Simulation summary

At the r2SCAN, against HSE06's band edges level, a Na interstitial defect in orthorhombic Al2 Bi1 O6 Y1 (Pmc2_1) shows a donor ionization energy ΔE_D from the conduction band edge of 1.15 eV and a distance of the deepest charge transition level from the closer band edge of 1.15 eV.
According to r2SCAN+rVV10, against HSE06's band edges, Ge replacing As in triclinic As9 Bi7 O24 (P1) has a donor ionization energy ΔE_D from the conduction band edge of 1.75 eV, a defect acceptor level above the valence band edge of 1.98 eV and a distance of the deepest charge transition level from the closer band edge of 1.75 eV.
At the r2SCAN, against HSE06's band edges level, a H interstitial defect in monoclinic HfTiO4 (hafnium titanate) (C2/c) shows a donor ionization energy ΔE_D from the conduction band edge of 0.82 eV, a distance of the deepest charge transition level from the closer band edge of 0.82 eV and a ΔE_form(H_i, q = +1, E_F = E_VBM) for a H2 gas reservoir of -1.97 eV.
At the r2SCAN, against HSE06's band edges level, Ni replacing Cu in tetragonal Al1 Cu1 S4 Zn2 (I-42m) shows a donor ionization energy ΔE_D from the conduction band edge of 2.18 eV, a defect acceptor level above the valence band edge of 2.52 eV, a distance of the deepest charge transition level from the closer band edge of 0.91 eV, an acceptor-related emission peak energy of 1.92 eV and a classical capture barrier of 3.59 eV.
At the r2SCAN+rVV10, against HSE06's band edges level, Sb replacing Te in orthorhombic Cd1 Li4 Te3 (C222_1) shows a donor ionization energy ΔE_D from the conduction band edge of 2.05 eV, a defect acceptor level above the valence band edge of 1.14 eV, a distance of the deepest charge transition level from the closer band edge of 1.14 eV, an acceptor-related emission peak energy of 1.19 eV and a classical capture barrier of 0.87 eV.
At the r2SCAN, against HSE06's band edges level, a H interstitial defect in orthorhombic As2 B3 P1 (Imm2) shows a donor ionization energy ΔE_D from the conduction band edge of 0.87 eV, a distance of the deepest charge transition level from the closer band edge of 0.87 eV, a defect acceptor level above the valence band edge of 0.92 eV and a formation energy of interstitial H⁺ with the Fermi level at the valence band maximum of 2.38 eV.
At the r2SCAN, against HSE06's band edges level, interstitial H in Ga5Al6SbAs10 (Imm2) shows a donor ionization energy ΔE_D from the conduction band edge of 1.07 eV, a defect acceptor level above the valence band edge of 0.23 eV, a distance of the deepest charge transition level from the closer band edge of 0.23 eV and a formation energy of interstitial H⁺ with the Fermi level at the valence band maximum of 1.74 eV.
According to r2SCAN, against HSE06's band edges, a H interstitial defect in orthorhombic CuBr (copper monobromide) (Pnma) has a donor ionization energy ΔE_D from the conduction band edge of 1.60 eV, a defect acceptor level above the valence band edge of 1.46 eV, a distance of the deepest charge transition level from the closer band edge of 0.95 eV and a formation energy of interstitial H⁺ with the Fermi level at the valence band maximum of 0.60 eV.
According to r2SCAN, against HSE06's band edges, N replacing O in tetragonal monocalcium silicate perovskite (I4/mcm) has a donor ionization energy ΔE_D from the conduction band edge of 4.68 eV, a defect acceptor level above the valence band edge of 2.02 eV and a depth of the deepest N level of 2.02 eV.
At the r2SCAN, against HSE06's band edges level, interstitial H in Ca2Sc2O5 (Pbam) shows a donor ionization energy ΔE_D from the conduction band edge of 1.38 eV, a distance of the deepest charge transition level from the closer band edge of 1.38 eV, a defect acceptor level above the valence band edge of 3.59 eV and a ΔE_form(H_i, q = +1, E_F = E_VBM) for a H2 gas reservoir of -1.76 eV.
At the r2SCAN+rVV10, against HSE06's band edges level, interstitial H in irarsite (IrAsS) (P213) shows a donor ionization energy ΔE_D from the conduction band edge of 0.60 eV, a defect acceptor level above the valence band edge of 1.83 eV, a distance of the deepest charge transition level from the closer band edge of 0.60 eV and a formation energy of interstitial H⁺ with the Fermi level at the valence band maximum of 0.63 eV.
At the r2SCAN+rVV10, against HSE06's band edges level, a H interstitial defect in hexagonal Al6 Ga1 Sb7 (P6_3) shows a donor ionization energy ΔE_D from the conduction band edge of 1.10 eV, a defect acceptor level above the valence band edge of 0.39 eV, a distance of the deepest charge transition level from the closer band edge of 0.39 eV and a formation energy of interstitial H⁺ with the Fermi level at the valence band maximum of 1.57 eV.
At the r2SCAN, against HSE06's band edges level, interstitial Cl in YIn2SbO7 (Cmcm) shows a donor ionization energy ΔE_D from the conduction band edge of 1.34 eV and a distance of the deepest charge transition level from the closer band edge of 1.34 eV.
At the r2SCAN, against HSE06's band edges level, a H interstitial defect in cubic cesium hexaiodotitanate shows a donor ionization energy ΔE_D from the conduction band edge of 0.63 eV, a defect acceptor level above the valence band edge of 1.73 eV, a distance of the deepest charge transition level from the closer band edge of 0.63 eV and a formation energy of interstitial H⁺ with the Fermi level at the valence band maximum of 0.40 eV.
At the r2SCAN+rVV10, against HSE06's band edges level, Zn on Ga's site in GaCH3Te (C2) shows a donor ionization energy ΔE_D from the conduction band edge of 2.02 eV, a defect acceptor level above the valence band edge of 0.71 eV, a distance of the deepest charge transition level from the closer band edge of 0.71 eV, an acceptor-related emission peak energy of 1.17 eV and a classical capture barrier of 1.31 eV.
According to r2SCAN+rVV10, against HSE06's band edges, the F self-interstitial in monoclinic F4 O4 Sn3 (C2/c) has a donor ionization energy ΔE_D from the conduction band edge of 2.18 eV, a defect acceptor level above the valence band edge of 1.89 eV and a distance of the deepest charge transition level from the closer band edge of 1.89 eV.
At the r2SCAN, against HSE06's band edges level, C replacing N in monoclinic Cd2 N4 Si1 Zr1 (Pc) shows a donor ionization energy ΔE_D from the conduction band edge of 1.84 eV, a defect acceptor level above the valence band edge of 1.15 eV, a distance of the deepest charge transition level from the closer band edge of 1.15 eV, an acceptor-related emission peak energy of 0.80 eV and a classical capture barrier of 0.36 eV.
According to r2SCAN+rVV10, against HSE06's band edges, interstitial H in Zn2RuCl6 (C2/m) has a donor ionization energy ΔE_D from the conduction band edge of 2.57 eV, a defect acceptor level above the valence band edge of 1.87 eV, a distance of the deepest charge transition level from the closer band edge of 1.77 eV and a formation energy of interstitial H⁺ with the Fermi level at the valence band maximum of 0.96 eV.
According to r2SCAN, against HSE06's band edges, a Na interstitial defect in tetragonal LuOF (lutetium oxide fluoride) (P4/nmm) has a donor ionization energy ΔE_D from the conduction band edge of 0.38 eV and a distance of the deepest charge transition level from the closer band edge of 0.38 eV.
At the r2SCAN, against HSE06's band edges level, B replacing Si in orthorhombic Ge1 N8 Ra1 Si5 (Pmn2_1) shows a donor ionization energy ΔE_D from the conduction band edge of 3.47 eV, a distance of the deepest charge transition level from the closer band edge of 1.71 eV and a defect acceptor level above the valence band edge of 1.71 eV.
At the r2SCAN, against HSE06's band edges level, Cu replacing Mg in orthorhombic Mg1 O2 Zn1 (Pna2_1) shows a donor ionization energy ΔE_D from the conduction band edge of 2.55 eV, a depth of the deepest Cu level of 1.33 eV and a defect acceptor level above the valence band edge of 3.27 eV.
According to r2SCAN+rVV10, against HSE06's band edges, a H interstitial defect in tetragonal As4 Si1 Sn1 Zn2 (I-4) has a donor ionization energy ΔE_D from the conduction band edge of 0.69 eV, a defect acceptor level above the valence band edge of 0.74 eV, a distance of the deepest charge transition level from the closer band edge of 0.69 eV and a formation energy of interstitial H⁺ with the Fermi level at the valence band maximum of 1.10 eV.
According to r2SCAN+rVV10, against HSE06's band edges, interstitial H in TlDyS2 (R-3m) (remark: 4f levels left out) has a donor ionization energy ΔE_D from the conduction band edge of 1.21 eV, a defect acceptor level above the valence band edge of 0.83 eV and a distance of the deepest charge transition level from the closer band edge of 0.83 eV.
At the r2SCAN, against HSE06's band edges level, a Cl interstitial defect in Aurivillius-phase Bi2W2O9 (Pbcn) shows a donor ionization energy ΔE_D from the conduction band edge of 1.68 eV, a defect acceptor level above the valence band edge of 1.89 eV and a distance of the deepest charge transition level from the closer band edge of 1.68 eV.
At the r2SCAN, against HSE06's band edges level, a H interstitial defect in orthorhombic Cu3 Sb1 Se3 (Pnma) shows a donor ionization energy ΔE_D from the conduction band edge of 0.77 eV, a defect acceptor level above the valence band edge of 0.55 eV, a distance of the deepest charge transition level from the closer band edge of 0.55 eV and a formation energy of interstitial H⁺ with the Fermi level at the valence band maximum of 1.10 eV.
According to r2SCAN, against HSE06's band edges, a H interstitial defect in rhombohedral F1 O12 Y3 Zr4 (R3) has a donor ionization energy ΔE_D from the conduction band edge of 2.00 eV, a defect acceptor level above the valence band edge of 3.89 eV, a distance of the deepest charge transition level from the closer band edge of 2.00 eV and a ΔE_form(H_i, q = +1, E_F = E_VBM) for a H2 gas reservoir of -1.99 eV.
At the r2SCAN, against HSE06's band edges level, As replacing Se in tetragonal Mg2 Se1 Te1 (I-42d) shows a donor ionization energy ΔE_D from the conduction band edge of 2.70 eV, a defect acceptor level above the valence band edge of 1.14 eV, a distance of the deepest charge transition level from the closer band edge of 1.14 eV, an acceptor-related emission peak energy of 1.62 eV and a classical capture barrier of 1.43 eV.
According to r2SCAN, against HSE06's band edges, a H interstitial defect in orthorhombic SrLaGaO4 (strontium lanthanum gallate) (Cmcm) has a donor ionization energy ΔE_D from the conduction band edge of 1.47 eV, a defect acceptor level above the valence band edge of 3.36 eV, a distance of the deepest charge transition level from the closer band edge of 1.47 eV and a ΔE_form(H_i, q = +1, E_F = E_VBM) for a H2 gas reservoir of -1.78 eV.
According to r2SCAN+rVV10, against HSE06's band edges, interstitial H in ZnAl2SnSb4 (I-4) has a donor ionization energy ΔE_D from the conduction band edge of 0.36 eV, a defect acceptor level above the valence band edge of 0.48 eV, a distance of the deepest charge transition level from the closer band edge of 0.36 eV and a formation energy of interstitial H⁺ with the Fermi level at the valence band maximum of 1.32 eV.
At the r2SCAN, against HSE06's band edges level, a H interstitial defect in trigonal Be4 Li1 Na3 Sb4 (P-3m1) (remark: relaxed again to a c axis 10% longer than its try's) shows a donor ionization energy ΔE_D from the conduction band edge of 1.04 eV, a defect acceptor level above the valence band edge of 0.39 eV, a distance of the deepest charge transition level from the closer band edge of 0.39 eV and a formation energy of interstitial H⁺ with the Fermi level at the valence band maximum of 0.84 eV.
According to r2SCAN, against HSE06's band edges, interstitial H in BaSr2BiI3 (P4/mmm) has a donor ionization energy ΔE_D from the conduction band edge of 1.07 eV, a defect acceptor level above the valence band edge of 0.32 eV, a distance of the deepest charge transition level from the closer band edge of 0.32 eV and a formation energy of interstitial H⁺ with the Fermi level at the valence band maximum of 1.19 eV.
At the r2SCAN, against HSE06's band edges level, a H interstitial defect in trigonal Ca5 Sn1 Te6 (P-3m1) shows a donor ionization energy ΔE_D from the conduction band edge of 1.21 eV, a defect acceptor level above the valence band edge of 0.72 eV, a distance of the deepest charge transition level from the closer band edge of 0.72 eV and a formation energy of interstitial H⁺ with the Fermi level at the valence band maximum of 1.28 eV.